First-principles data

crystal; space group; system; theory; remark; result
BaHfP₂ (11-20) surface; R-3m; 3.9-Å-thick slab; DFT-r2SCAN; -; theoretical energy band gap 1.38 eV
MgAl₂HfO₆; R3; -; MACE-MPA-0 (machine-learned potential); -; volume per atom 10.0 Å³ per atom
Sr₂AuAl₇; P4mm; substitutional Ga on the Al site (Ga_Al) (site 1 of 5), site fraction 1/28; r²SCAN+rVV10; -; energy of substitution -0.35 eV
Nb₂Co; -; (101) film, t ≈ 10 Å, outermost Co atoms replaced with Ni; DFT (LDA); -; DOS within ~0.2 eV of E_F 1.210 states/eV per atom
Y₂Ni₄Ga₃Si; P-4m2; -; r²SCAN+rVV10; -; DOS within ~0.4 eV of E_F 0.587 states/eV per atom
VPt₅Ni₆; Immm; -; DFT-HSE06; doubtful: it includes the strain energy of another functional's geometry; ΔE_f -0.11 eV/atom
AuCuSi; F-43m; neutral Au vacancy (V_Au), simulation box of 24 atoms; HSEsol; doubtful: the cell's symmetry or starting geometry may have kept it from a lower structure; DOS within ~0.4 eV of E_F 0.314 states/eV per atom
IrPtCo₆Si₄; Pm; -; DFT-PBEsol; -; "average bond length from Ir to its 13 closest atoms 2.613 Å; average bond length from Pt to its 13 closest atoms 2.626 Å"
MgZnO2; P2/m; neutral O vacancy (next to 1 Mg and 5 Zn), 32-atom cell; DFT-r2SCAN; -; "average outward breathing displacement of the defect's nearest neighbours -0.069 Å; largest host-atom relaxation distance 0.388 Å"
TiRh (010) surface; Cmcm; 9.3-Å-thick slab; mBEEF; -; electron work function 4.22 eV
UBiTe; P4/nmm; neutral Bi vacancy (V_Bi), 24-atom simulation cell, with respect to the elemental phases; DFT-PBEsol; doubtful; formation energy 0.59 eV
V2CrB6; P6/mmm; (10-10) surface, 4.4 Å film; DFT-r2SCAN; doubtful: it includes the strain energy of another functional's geometry; E_surf 3.33 J m⁻²